* L12 Pt3Zn in Pm-3m: r2SCAN meta-GGA DOS within ~0.2 eV of E_F 0.835 states/eV per atom, Fermi-surface average of v_F 4.629 10⁵ m/s, direction-averaged Drude plasma frequency 6.594 eV, product of resistivity and electron mean free path, averaged over directions 6.733 10⁻¹⁶ Ω m²
* AlGaN3Sc in P3m1, no. 156: DFT-LDA calculated direct gap E_g,dir 2.015 eV